Calculations on V_O in amorphous In-Zn-O (In:Zn = 1:1 at. ratio) with HISS (remark: a learned potential made the glass; not checked against measurements; some of its traps are shallow in r2SCAN, and may ionise in a larger cell) yield an inter-sample standard deviation of the +2/0 thermodynamic charge transition level, between the lowest-energy sites of each charge state of 0.10 eV.